First-principles data

Formula  Symmetry  System  Functional  Remark  Result
MgF2(110)  -  ligand transfer F* + SOCl2 → Cl* + SOFCl, which hands Cl to a top Mg atom (originally bonded to 5 F), 1.58 nm² cell  RPBE//r²SCAN+rVV10  r2SCAN+rVV10 missed its lab check on barriers; a lower path may exist; the product has a lower form  effective barrier including desorption, defined as the largest rise from any state to a later state 1.38 eV
antipolar Pbca Hf0.5Zr0.5O2 co-doped with 3.12% Y on the cation sublattice and 1.56% H on the anion sublattice  -  stress-free, one quasi-random Zr16Hf15YO63H cell  DFT-LDA  not checked against measurements  energy above the polar orthorhombic phase (Pca2_1) -13.0 meV per formula unit
MgZn3Se4  P-43m  Sr on Mg's site, an ordered alloy, with the pure elements as reservoirs  r²SCAN with HSE06 band edges  not converged with the cell's size; not checked against measurements  E_form (EF at midgap) -0.12 eV; equilibrium charge state for a mid-gap Fermi level 0.00 e
amorphous In-Ga-Zn oxide (In:Ga:Zn = 3:1:1)  -  O atom (bonded to 3 In and 1 Ga; 2.73 Å from the defect) (the higher in coupling of 2 such) at an O vacancy (charge +2; the missing O was bonded to 4 In; nearest metals In at 2.2 Å, In at 2.6 Å, In at 2.7 Å, In at 3.1 Å and In at 3.6 Å)  HSE06 on r²SCAN geometries  such values missed their lab check; a learned potential made the glass  C_Q (e²qQ/h) of ¹⁷O -2.88 MHz